Simulation summary

compound, symmetry, system, experiment, theory, remark, result
monoclinic As2SSe2, C2/m, at 2 GPa, -, HSE06+D3(BJ), doubtful, E_onset (α = 10 μm⁻¹) 1.490 eV; extinction coefficient at 589 nm 1.659
rhombohedral COSe, R3m, -, -, rev-vdW-DF2, -, elastic constant C33 27.36 GPa; elastic constant C44 2.71 GPa; Poisson's ratio from the Hill-averaged bulk and shear moduli 0.236
tau-manganese aluminum, P4/mmm, -, "MnAl (τ, P4/mmm): ordered moment 1.94 μB (for Mn)", r²SCAN, -, elastic constant C12 16.28 GPa; elastic constant C13 83.17 GPa; elastic constant C33 128.0 GPa; elastic constant C44 124.6 GPa; maximum site-projected spin moment 2.872 Bohr magnetons; Poisson's ratio from the Hill-averaged bulk and shear moduli 0.199
orthorhombic Ca4Pd4AlCd, Pmmm, -, -, AM05, doubtful, density of electronic states g(E) within roughly 0.2 eV on either side of the Fermi level 0.391 states/eV per atom